Calculated properties

According to DFT (PBE), a 2D sheet of tantalum disulphide has a WF of 5.0 eV.